{"formula": "cubic boron arsenide", "sg": "F-43m, #216", "case": "Ni_B, lowest-energy structure taken separately for each charge", "xc": "hybrid DFT (HSE06)", "remark": "not checked against measurements", "formation energy relative to the unstrained crystal at -1.5% hydrostatic volume strain, charge -1, Fermi energy at the valence band edge [meV]": 153, "formation energy relative to the unstrained crystal at +1.5% hydrostatic volume strain, charge -1, Fermi energy at the valence band edge [meV]": -151, "formation energy relative to the unstrained crystal at -2% biaxial strain in the (001) plane, most stable orientation, defect charge -1, Fermi energy at the valence band edge [meV]": 124, "formation energy relative to the unstrained crystal at +2% biaxial strain in the (001) plane, most stable orientation, defect charge -1, Fermi energy at the valence band edge [meV]": -586, "strain-induced shift in formation energy for the lowest-energy defect orientation, uniaxial stress along [110], -1% strain, q = -1, EF = E_VBM [meV]": -25, "strain-induced shift in formation energy for the lowest-energy defect orientation, uniaxial stress along [110], +1% strain, q = -1, EF = E_VBM [meV]": -190}
{"formula": "zinc-blende InP", "sg": "F-43m", "case": "P on In's site next to P on In's site, charge -2, C1 symmetry, local vibrational mode: the highest of 10 found about its light atoms, shared by the defect's P and P", "xc": "HSE06 at r2SCAN's lattice", "remark": "further local modes may be missing", "harmonic mode frequency ω (64-site supercell, Brillouin zone sampled at one point) [1/cm]": 510}
{"formula": "amorphous InZnO_x (In/Zn = 1/2)", "case": "Zn atom (bonded to 5 O at 2.02 to 2.19 Å), no defects, quench #6", "xc": "HSE06 on r2SCAN geometries", "remark": "such values missed their lab check; a learned potential made the glass", "⁶⁷Zn quadrupole coupling C_Q (eQV_zz/h) [MHz]": 20.6}
{"formula": "TaN (tantalum nitride)", "sg": "P-62m, #189", "case": "vacancy-mediated Mo diffusion, substitutional on the Ta site, paired with V_Ta", "xc": "optB86b-vdW on r2SCAN geometries", "remark": "not checked against measurements; may not be converged with the cell's size", "vacancy–solute binding energy, positive for attraction [eV]": 0.36}
{"formula": "gaseous ZnC11H23NO in the saturated vapor over solid Zn2(C9H18NO)2(Et)2 (C9H18NO has SMILES CC1(C)CCCC(C)(C)N1[O-])", "case": "ordered model of a disordered molecular crystal, space group P-1, Z = 1 (primitive cell)", "xc": "r2SCAN+rVV10//rev-vdW-DF2", "remark": "the same calculation in rev-vdW-DF2 missed its lab check on differences between like compounds; melting and decomposition are ignored", "mole fraction x at the 1 Torr vapor-pressure temperature": 0.063}
{"formula": "H/Si(001)-(2×1), H-covered everywhere but the reaction site", "case": "reaction H2S(g) → SH* + H* (dissociative adsorption) at neighbouring atoms of two dimers in one row (bare Si and bare Si), cell cross-section 2.36 nm² parallel to the surface", "xc": "HSE06-D3(BJ)//r2SCAN+rVV10", "remark": "not checked against measurements", "adsorption energy before reaction (negative if bound) [eV]": -0.27, "energy of reaction, from isolated reactants to product [eV]": -2.89}
{"formula": "gas-phase ion-pair formation e⁻ + InMe(NMe2)2 → InMe(NMe2)⁻ + NMe2⁺ (rearranged) + e⁻", "xc": "B2GP-PLYP-D3(BJ)//ωB97X-D3(BJ)", "remark": "not checked against measurements", "0 K thermochemical limit for the reaction [eV]": 6.64}
{"formula": "homogeneous gas reaction in which Al(CH3)2Cl and BCl3 swap ligands to yield Al(CH3)Cl2 and BCl2CH3", "xc": "r2SCAN-D4//ωB97X-D3(BJ)", "remark": "not checked against measurements", "heat of reaction ΔH at 298 K [kJ mol⁻¹]": -96.7}
{"formula": "ZrO2(-111) (monoclinic, hydroxylated, bridging OH at 4.5 nm⁻²)", "case": "Co atom (in C12H10Co2O6; bonded to 4 C and Co, and to O of the surface) of reacted dicobalt hexacarbonyl tert-butylacetylene (rearranged), coverage 0.75 × 10¹⁴ cm⁻²", "xc": "r2SCAN on r2SCAN+rVV10 geometries", "remark": "other products may be lower", "ground-state Bader charge of Co [e]": 0.75, "atoms-in-molecules (AIM) charge on Co with the core vacancy present and its charge counted [e]": 0.57, "increase in the adsorbate's Bader electron population with the core hole (an overestimate of the charge transfer)": 0.18}
{"formula": "4H-silicon carbide", "case": "As_Si–B_C complex, 4H polytype, charge +1, spin 1/2, on the quasi-cubic site of C and the quasi-cubic site of Si, about C1 symmetry, nucleus: Si with 4 C at 1.88 to 1.90 Å, 4.75 Å from the atom with the most spin", "xc": "DD-PBE0 on HSE06 geometries", "remark": "probably depends on the cell's size; rough, as it's sensitive to the k-mesh; the isotropic part lacks core polarization", "²⁹Si a_iso [MHz]": 9.46, "A_dip(²⁹Si) (A∥ = A_iso + 2A_dip) [MHz]": -3.07}
{"formula": "gaseous Si(OMe)3(acac)", "case": "name: (acetylacetonato)trimethoxysilane", "xc": "ωB97X-D3(BJ)", "Hirshfeld atomic charge of Si [e]": 0.52, "min. Hirshfeld charge, single OCH3 ligand [e]": -0.21, "maximum methoxo ligand charge (Hirshfeld) [e]": -0.18, "Hirshfeld fragment charge q(acac) [e]": 0.05}
{"formula": "antipolar Pbca phase of ZrO2 with Y substituted on 12.5% of the cation sites and 3.12% of the O sites vacant for charge compensation", "case": "on a (001) polar-phase template at +2% epitaxial strain, in its own energetically favored orientation, one Zr28Y4O62 quasirandom configuration", "xc": "DFT-PBEsol", "remark": "not checked against measurements; a more distorted form of the stress-free polar phase is lower", "energy relative to the polar o-phase (Pca2_1) film [meV per formula unit]": -26.1}